Calculated properties

thermal ALD of Ir on Ir(111) from Ir(CH2CHCH2)3, then (CH3)3CNH2 (doses: 10 Pa for 2 s then 100 Pa for 10 s, with 5 s purges) was studied in a mean-field microkinetic model on rev-vdW-DF2 (worse than guessing on published processes) (remark: this model missed its lab check; the precursor already loosens a ligand as it lands; the model has no sink for the precursor's carbon, so any that stays limits growth; no growth of Ir, with solid C favoured; that may be false, as this functional puts deposition too far uphill), where its net Ir GPC at 100 °C equals 0.00 atoms/nm², its net Ir GPC at 200 °C equals 0.042 atoms/nm² and its net Ir GPC at 300 °C equals 0.021 atoms/nm².

Within a mean-field microkinetic model on rev-vdW-DF2 (worse than guessing on published processes), thermal ALD of IrSi on Si-terminated IrSi(011) (axes b < a < c) from Ir(EtCp)(cod), then SiCl4, then H2 (doses: 10 Pa for 2 s then 100 Pa for 10 s then 100 Pa for 10 s, with 5 s purges, cod: 1,5-cyclooctadiene) (remark: this model missed its lab check; growth from the precursor alone may be false; the model has no sink for the precursor's carbon, so any that stays limits growth; no growth of IrSi, with solid C favoured; that may be false, as this functional puts deposition too far uphill) is found to have a net Ir GPC at 200 °C of 0.00 atoms/nm² and a net Si GPC at 200 °C of 0.00 atoms/nm².